{"formula": "TaWS2Se2", "case": "2D form", "xc": "HSE06", "remark": "doubtful", "work function [eV]": 5.95}
{"formula": "CoNi3CuAl5", "sg": "P4mm, tetragonal", "case": "Au-for-Ni substitution (site 1 of 3), 1 of 12 replaced", "xc": "PBEsol", "density of states within about 0.4 eV of the Fermi level [states/eV per atom]": 0.397, "spin polarisation near the Fermi level [%]": 2.46, "net spin moment of the cell [μB]": 1.566, "largest spin moment on one atom [μB]": 0.456}
{"formula": "Nb2Al3", "sg": "C2/m, monoclinic", "xc": "PBEsol", "volume [Å³/atom]": 16.4}
{"formula": "Zn2AlTe4", "sg": "P-42m, tetragonal", "case": "Pb-for-Al substitution, 1 of 4 replaced", "xc": "PBEsol", "density of states within about 0.4 eV of the Fermi level [states/eV per atom]": 0.511}
{"formula": "ZrCrB", "sg": "P4/nmm, tetragonal", "xc": "HSE03", "density of states within about 0.4 eV of the Fermi level [states/eV per atom]": 0.527}
{"formula": "ZrTi3Ge3Si5", "sg": "P2, monoclinic", "case": "In-for-Ge substitution (next to 2 Ge, 3 Si, 3 Ti and 2 Zr), 1 of 9 replaced", "xc": "SOGGA", "density of states within about 0.4 eV of the Fermi level [states/eV per atom]": 0.409}
{"formula": "MgCdZnO3", "sg": "C2/m, monoclinic", "case": "Y-for-Mg substitution, 1 of 6 replaced", "xc": "PET-OMat-S (machine-learned potential)", "substitution energy [eV]": -1.79}
{"formula": "Cu2CdGeSe2Te2", "sg": "C2, monoclinic", "case": "Pb-for-Ge substitution, 1 of 4 replaced", "xc": "MS-B86bl", "remark": "doubtful: it includes the strain energy of another functional's geometry", "substitution energy [eV]": 0.31}
{"formula": "CrW5Os2S8", "sg": "P1", "xc": "PBEsol", "bulk modulus [GPa]": 182}
{"formula": "CsCl-type nickel monoaluminide", "xc": "LDA", "density of states within about 0.4 eV of the Fermi level [states/eV per atom]": 0.425}
{"formula": "(010)-oriented ScZr5Rh6 surface", "sg": "Cmmm, orthorhombic", "case": "13.8 Å thick layer", "xc": "r²SCAN", "work function [eV]": 3.95}
{"formula": "Ca2Ag4Al5", "sg": "Fmmm", "case": "Sn substituting for Al (site 3 of 3), 1 in 15", "xc": "HSE06", "substitution energy [eV]": 0.19}
{"formula": "(001)-oriented MnGaGe surface", "sg": "I4/mmm, tetragonal", "case": "11.5 Å thick layer", "xc": "PBEsol", "work function [eV]": 4.78}
{"formula": "Mn2FeTaO6", "sg": "R3, rhombohedral", "case": "Ag-for-Mn substitution (site 1 of 2), 1 of 8 replaced", "xc": "SOGGA", "calculated widest gap near the Fermi level [eV]": 0.261, "calculated gap between filled and empty levels [eV]": 0.000}
{"formula": "Sn2Ge3S2Se3", "sg": "Cm, monoclinic", "xc": "PBEsol+SOC", "remark": "doubtful: the gap is so narrow that the bands may be crossed or inverted", "calculated smallest direct gap [eV]": 0.035}
{"formula": "Mn4FeGe3", "sg": "P-31m", "case": "neutral Mn interstitial, 32-atom cell, from the pure elements", "xc": "HSE06", "remark": "doubtful: it includes the strain energy of another functional's geometry", "defect formation energy [eV]": 3.63}